Simulation summary

Formula & Space group & Method & Result \\
\hline
Rb2MgSiSe4 & I-42m & r2SCAN+rVV10 & formation enthalpy -1.22 eV/atom \\
NaMnSe2 & Pm & r2SCAN+rVV10 & largest atom-resolved magnetic moment 4.06 μ_B; μ_0M_s 0.00 T \\